First-principles data

initially clean (100) surface of TiN after 11.2 N per nm² have each been replaced by 2 O, removal of one surface atom as NO(g), 0.71 nm² slab cell by rev-vdW-DF2//r2SCAN+rVV10 (remark: not checked against measurements; a rebuilt layer, which a real surface needn't reach; an upper bound; r2SCAN+rVV10's magnetism here may be an artefact) → removal energy (at the easiest site found, with any ligands taken from the surface) 9.35 eV
molybdenum (110) surface, bare before adsorption, with 10.7 × 10¹⁴ Br atoms/cm² adsorbed, removal of one surface atom as MoBr4(g), 0.84 nm² slab cell by rev-vdW-DF2//r2SCAN+rVV10 (remark: not checked against measurements; an upper bound) → removal energy (at the easiest site found, with any ligands taken from the surface) 2.98 eV
initially bare (110)-oriented GaAs after a surface uptake of 8.9 × 10¹⁴ HF/cm², removal of one surface atom as GaF3(g), 1.35 nm² slab cell by HSE06//r2SCAN+rVV10 (remark: not checked against measurements; an upper bound) → removal energy (at the easiest site found, with any ligands taken from the surface) 3.57 eV
rearranged form of amorphous HfO2 with F, after adsorbing 1.7 HF per nm², removal of one surface atom as HfF4(g), 1.20 nm² cell by RPBE//r2SCAN+rVV10 (remark: not checked against measurements; a rebuilt layer, which a real surface needn't reach; an upper bound; one patch of a glass that a learned potential made) → removal energy (at the easiest site found, with any ligands taken from the surface) 1.56 eV
initially unpassivated, dimerized germanium (100) in the buckled p(2×2) structure, after adsorbing 4.7 hydrogen atoms per nm², removal of one surface atom as GeH(g), 1.28 nm² slab cell by HSE06//r2SCAN+rVV10 (remark: not checked against measurements; an upper bound) → removal energy (at the easiest site found, with any ligands taken from the surface) 5.60 eV
originally pristine α-quartz SiO2(0001) siloxane surface that has adsorbed 3.5 HCl per square nanometer, removal of one surface atom as H2O(g), 1.44 nm² slab cell by rev-vdW-DF2//r2SCAN+rVV10 (remark: not checked against measurements; a rebuilt layer, which a real surface needn't reach; an upper bound) → removal energy (at the easiest site found, with any ligands taken from the surface) 1.25 eV
hydroxylated rutile SnO2(110), with 4.7 terminal OH and 4.7 bridging OH per nm², after adsorbing 1.6 HCl per nm², removal of one surface atom as H2O(g), 1.29 nm² slab cell by rev-vdW-DF2//r2SCAN+rVV10 (remark: not checked against measurements; an upper bound; sensitive to the slab's thickness) → removal energy (at the easiest site found, with any ligands taken from the surface) 0.89 eV
1L-MoS2 after S → 2 O exchange at 2.9 S sites per nm², removal of one surface atom as SO2(g), 1.40 nm² slab cell by r2SCAN+rVV10 (remark: not checked against measurements; a rebuilt layer, which a real surface needn't reach; an upper bound; this coverage is unstable against its neighbours, or a lower structure was missed) → removal energy (at the easiest site found, with any ligands taken from the surface) 0.04 eV
Si0.5Ge0.5(100), with OH on each dimer's Si and H on its Ge, on alternate sides of the row, after replacing 1.6 OH per nm² by F, removal of one surface atom as SiF(g), 1.23 nm² cell by RPBE//r2SCAN+rVV10 (remark: not checked against measurements; an upper bound; one random arrangement of the alloy) → removal energy (at the easiest site found, with any ligands taken from the surface) 4.54 eV
copper (110) surface, bare before adsorption, with 8.4 × 10¹⁴ N atoms/cm² adsorbed, removal of one surface atom as Cu(g), 0.72 nm² slab cell by r2SCAN+rVV10 (remark: not checked against measurements; a rebuilt layer, which a real surface needn't reach; an upper bound) → removal energy (at the easiest site found, with any ligands taken from the surface) 4.09 eV
(010) surface of NiSi (indexed in Pnma with b as the shortest axis), initially clean, following adsorption of 10.6 chlorine atoms per nm², removal of one surface atom as SiCl4(g), 1.13 nm² slab cell by rev-vdW-DF2//r2SCAN+rVV10 (remark: not checked against measurements; a rebuilt layer, which a real surface needn't reach; an upper bound; the starting surface has a lower form) → removal energy (at the easiest site found, with any ligands taken from the surface) 1.60 eV
aluminum (110) surface, bare before adsorption, with 4.4 × 10¹⁴ H atoms/cm² adsorbed, removal of one surface atom as AlH(g), 0.90 nm² slab cell by RPBE//r2SCAN+rVV10 (remark: not checked against measurements; a rebuilt layer, which a real surface needn't reach; an upper bound) → removal energy (at the easiest site found, with any ligands taken from the surface) 2.71 eV